Computed values

crystal	symmetry	functional	result
C24H32Cl2N8O2Pt	P-1	r²SCAN+rVV10 shifted to the HSE06 gap	static index of refraction (electronic only) 1.79; ion-clamped dielectric constant 3.21; refractive index at 589 nm 1.85; Δn (long-wavelength limit) 0.265; 589 nm birefringence 0.336; Abbe no. 16
Mg5Pt4In	P4/mmm	r²SCAN	ΔH_f -0.77 eV per atom
FeAu4	I4/mmm	r²SCAN	shear modulus of elasticity 27.3 GPa; elastic modulus 77.3 GPa; lateral contraction ratio ν 0.42; density 16.9 g/cm3; bulk modulus 152 GPa; universal anisotropic index 0.49
YScAg4	Cmmm	r²SCAN	mean Bader charge on yttrium atoms 1.67 e; mean Bader charge on scandium atoms 1.57 e; mean Bader charge on silver atoms -0.81 e